Simulation summary

r2SCAN+rVV10 predicts that an m-Hf₀.₅Zr₀.₅O₂ (011) slab in vacuum (P21/c, 8 cation layers) (Hf and Zr in alternate planes, with 1 × (O added as a peroxide) on each face per 38 Å² cell) (remark: not checked against measurements) has a surface energy (mean of both faces, relative to the crystal and free O2 at 0 K) of 1.91 J/m², an energy relative to the bulk monoclinic (P21/c) phase and free O2 at 0 K of 558.7 meV per cation, an energy change from the bare film (per O added as a peroxide, taking up O2, negative if favorable) of 0.039 eV, a magnitude of the difference between its faces' vacuum levels of 0.14 eV and a change in ionisation energy from the bare film (from the bulk band edge, mean of both faces) of 1.24 eV.
r2SCAN on r2SCAN+rVV10 geometries predicts that free-standing TiO₂ in the rutile structure (P42/mnm, (001) slab, thickness = 10 cation layers) (2×2 cell, with 3 × (O added as a peroxide) on each face per 84 Å² cell) (remark: not checked against measurements) has a surface energy (mean of both faces, relative to the crystal and free O2 at 0 K) of 1.66 J/m², an energy change from the bare film (per O added as a peroxide, taking up O2, negative if favorable) of 0.387 eV and a magnitude of the difference between its faces' vacuum levels of 0.01 eV.
r2SCAN on r2SCAN+rVV10 geometries predicts that a freestanding HfO₂ membrane with (100) faces and 6 cation layers, derived from the antipolar orthorhombic Pbca polymorph (indexed on a 10.0 × 5.2 × 5.0 Å cell, at -1.5% biaxial strain, bare) (remark: not checked against measurements; it may have no barrier to the lower form; only metastable) has a surface energy (mean of both faces, relative to the equally strained crystal) of 2.19 J/m², an energy relative to the bulk monoclinic (P21/c) phase without strain of 652.6 meV per cation and a magnitude of the difference between its faces' vacuum levels of 0.35 eV.